SrPt2As2 (P21/c), (010) surface, thickness t = 8.9 Å | LDA+SOC | vacuum work function: 4.09 eV
WRu2Si, thin (110)-oriented layer, approximately 8 Å thick, indexed in the unit cell of the ordered structure | optPBE-vdW | vacuum work function: 4.84 eV
V2WSi2, thin (100)-oriented layer, approximately 10 Å thick, indexed in the unit cell of the ordered structure | rev-vdW-DF2 | vacuum work function: 4.91 eV
CeAgAs2 (P4/nmm), (100) surface, 4.0 Å film | optPBE-vdW | vacuum work function: 4.30 eV
MgIn3Sn2, thin (010)-oriented layer, about 14 Å thick, orientation given in the ordered crystal's axes, with germanium in place of the outermost tin | r²SCAN | vacuum work function: 4.10 eV
Ag3Al5 (P4/mmm), (110) surface, thickness t = 6.1 Å | r²SCAN (remark: doubtful) | vacuum work function: 4.34 eV
PdAgSn2, (11-20) film, about 10 Å thick, with Sb for the outermost Sn | HSEsol | vacuum work function: 4.79 eV
ZrAuGa, (110) film, about 13 Å thick, with Tl for the outermost Ga | BEEF-vdW | vacuum work function: 4.54 eV
NiTe (R3m), sheet, 1 layer | HSE06+D3(BJ) | vacuum work function: 5.08 eV
Rh5Co (P-3m1), (10-10) surface, thickness t = 4.6 Å | r2SCAN+rVV10 | vacuum work function: 4.88 eV
Th2Ge (I4/mcm), (101) surface, 4.6 Å film | PBEsol | vacuum work function: 3.40 eV
SrAg2InGa (Imm2), (010) surface, thickness t = 8.9 Å | rMS-RPBEl | vacuum work function: 3.27 eV
PtCu2Al2 (P3m1), (11-20) surface, thickness t = 6.1 Å | r²SCAN | vacuum work function: 4.67 eV
Nb2WMo8 (C2/m), (001) surface, thickness t = 20.4 Å | SG4 | vacuum work function: 3.63 eV
Ta2Ge (I4/mcm), (101) surface, 6.0 Å film | PBEsol | vacuum work function: 4.02 eV
Fe5Al4Si (P4/mmm), (110) surface, 4.0 Å film | vdW-DF2 | vacuum work function: 4.62 eV
WRh4Pt4 (I4/mmm), (110) surface, thickness t = 11.5 Å | PBEsol | vacuum work function: 5.21 eV
Y3C2 (R-3m), (11-20) surface, 5.4 Å film | r2SCAN+SOC | vacuum work function: 2.85 eV
CoNi5Zn6 (Cmmm), (010) surface, thickness t = 5.8 Å | PBEsol | vacuum work function: 4.69 eV
SrZnSn2 (P21/m), (010) surface, thickness t = 11.3 Å | WC | vacuum work function: 3.71 eV
Y2Rh2In (Immm), (010) surface, thickness t = 11.6 Å | HSE06 | vacuum work function: 3.56 eV
ZrTa2WC4 (I-4m2), (100) surface, thickness t = 4.5 Å | r²SCAN | vacuum work function: 3.05 eV
Ti5In4, (110) film, about 7 Å thick, with Sn for the outermost In | HSE06 | vacuum work function: 4.44 eV
ScPdIn2 (Cmcm), (001) surface, thickness t = 7.3 Å | r2SCAN+D3(BJ)-ATM (remark: doubtful: the differences between the cells may be largely numerical noise or rounding) | vacuum work function: 4.04 eV